Calculated properties

Task: estimate the LDA result for Mo2IrZn (space group #123) (remark: doubtful: it includes the strain energy of another functional's geometry).
Answer: heat of formation 0.0 eV atom⁻¹

Task: estimate the r2SCAN result for Sc2AlN3 (space group #47).
Answer: heat of formation -1.8 eV atom⁻¹